DFT results

Crystal & Symmetry & Method & Formation energy per atom [eV/atom] \\
\hline
Na$_{4}$ZnP$_{2}$ & R-3m & r²SCAN+rVV10 & -0.5 \\
Hg2CdS3 & Cc & HSE06 & -0.4 \\
NaCaBO3 & Pc & r2SCAN & -2.8 \\
BaTaS3 & P63/mmc & r2SCAN & -1.8 \\
Fe$_{7}$Ti$_{5}$O$_{18}$ & P1 & r²SCAN+U & -2.4 \\
Cd$_{3}$Te$_{2}$S & Cmc2$_{1}$ & r²SCAN+rVV10 & -0.6 \\
Sc$_{2}$Te$_{3}$ & R-3m & HSE06 & -1.4 \\
BaCaSn & Pnma & r2SCAN & -0.8 \\